Calculated properties

- Ir2Nb5Zr in P-4m2: PET-MAD-S 1.6 (machine-learned potential) formation enthalpy -0.5 eV/atom